DFT results

Ti5Au2Al (I4/mmm), neutral Al-on-Ti antisite (next to 2 Al, 4 Au and 6 Ti), 32-atom cell | DFT (r2SCAN) | D(E) averaged from about 0.4 eV below to about 0.4 eV above EF 0.934 states/eV per atom
Y₂Ta₂C₃ (C2/m), (001) face, 16.3 Å film | OFR2 | D(E) averaged from about 0.2 eV below to about 0.2 eV above EF 0.476 states/eV per atom